With DFT (PBEsol), we obtain for LuAlSi (Cmcm, No. 63) (remark: not checked against measurements) a ballistic-limit conductance per cross-sectional area, current crossing the (111) plane of 0.460 ×10¹⁵ S/m² and an average Sharvin conductance per unit area over all plane orientations of 0.411 ×10¹⁵ S/m². Calculations on CaNiIn4 (Cmcm, No. 63) with r²SCAN + spin-orbit coupling (remark: not checked against measurements) yield a ballistic-limit conductance per cross-sectional area, current crossing the (111) plane of 0.513 ×10¹⁵ S/m² and an average Sharvin conductance per unit area over all plane orientations of 0.459 ×10¹⁵ S/m². With TASK, we obtain for YCoSi2 (Cmcm, No. 63) (remark: not checked against measurements) a ballistic-limit conductance per cross-sectional area, current crossing the (111) plane of 0.689 ×10¹⁵ S/m² and an average Sharvin conductance per unit area over all plane orientations of 0.589 ×10¹⁵ S/m². With RPBE, we obtain for Nb3B4 (Immm, No. 71) (remark: not checked against measurements) a ballistic-limit conductance per cross-sectional area, current crossing the (111) plane of 0.726 ×10¹⁵ S/m² and an average Sharvin conductance per unit area over all plane orientations of 0.713 ×10¹⁵ S/m². With LAK, we obtain for YMg2Cu9 (P63/mmc, No. 194) (geometry optimized at the r²SCAN level) a ballistic-limit conductance per cross-sectional area, current crossing the (0001) plane of 0.767 ×10¹⁵ S/m², a ballistic-limit conductance per cross-sectional area, current crossing the (10-10) plane of 0.426 ×10¹⁵ S/m², a ballistic-limit conductance per cross-sectional area, current crossing the (11-20) plane of 0.439 ×10¹⁵ S/m² and a ballistic-limit conductance per cross-sectional area, current crossing the (10-11) plane of 0.465 ×10¹⁵ S/m². Calculations on Ni2AuSn4 (R-3m) with DFT (PBEsol) (remark: not checked against measurements) yield a ballistic-limit conductance per cross-sectional area, current crossing the (0001) plane of 0.465 ×10¹⁵ S/m², a ballistic-limit conductance per cross-sectional area, current crossing the (10-10) plane of 0.703 ×10¹⁵ S/m², a ballistic-limit conductance per cross-sectional area, current crossing the (11-20) plane of 0.681 ×10¹⁵ S/m², a ballistic-limit conductance per cross-sectional area, current crossing the (10-11) plane of 0.702 ×10¹⁵ S/m² and an average Sharvin conductance per unit area over all plane orientations of 0.611 ×10¹⁵ S/m². Calculations on Pd3Be (Cmcm, No. 63) with TASK (remark: not checked against measurements) yield a ballistic-limit conductance per cross-sectional area, current crossing the (001) plane of 0.546 ×10¹⁵ S/m², a ballistic-limit conductance per cross-sectional area, current crossing the (100) plane of 0.728 ×10¹⁵ S/m², a ballistic-limit conductance per cross-sectional area, current crossing the (010) plane of 0.579 ×10¹⁵ S/m², a ballistic-limit conductance per cross-sectional area, current crossing the (110) plane of 0.705 ×10¹⁵ S/m², a ballistic-limit conductance per cross-sectional area, current crossing the (101) plane of 0.693 ×10¹⁵ S/m² and a ballistic-limit conductance per cross-sectional area, current crossing the (011) plane of 0.536 ×10¹⁵ S/m².